DFT results

reduced-density amorphous InGaZnO4 (ρ = 5.24 g cm⁻³), O atom (bonded to 1 In, 1 Ga and 1 Zn; 2.82 Å from the defect) at an O vacancy (charge +2; the missing O was bonded to 1 In, 1 Ga and 1 Zn; nearest metals In at 2.5 Å, Zn at 2.7 Å, Ga at 2.8 Å, Zn at 3.0 Å and In at 3.1 Å); LAK on r²SCAN geometries (remark: such values missed their lab check; a learned potential made the glass); C_Q(¹⁷O): 4.99 MHz
densified non-crystalline SiO2, reaction Si-O + H2O → Si-OH + H-O of one molecule with one Si-O bond, at one 1.61 Å bond picked as typical, with the attacked Si bonded to 4 O, and the leaving O to 2 Si at an angle of 143° to the bond; rev-vdW-DF2 on r²SCAN+rVV10 geometries (remark: the same calculation in r2SCAN+rVV10 missed its lab check on reaction energies; the glass is a bond-switching model); ΔEr with respect to the isolated gas molecule and the empty glass host (exothermic if < 0): 1.01 eV
BH2Cl* → BH2* + Cl* on Mo(110); RPBE//rev-vdW-DF2 (remark: not checked against measurements); ΔE_rxn (species adsorbed separately): -0.82 eV
clean Ru(0001), (cyclopentadienyl)tris(dimethylamido)hafnium adsorbed on a full inhibitor layer of ethanol (bound by EtOH → C2H5O* + ½ H2; 5.7 per nm²), 1.57 nm² cell; r²SCAN+rVV10; closest H···H contact between the adsorbed molecule and the inhibitor layer: 2.23 Å; Δz of the precursor's Hf from the undisturbed layer's top heavy atom, positive above it: 3.6 Å; net molecular charge in the adsorbed state (Bader partitioning): 0.01 e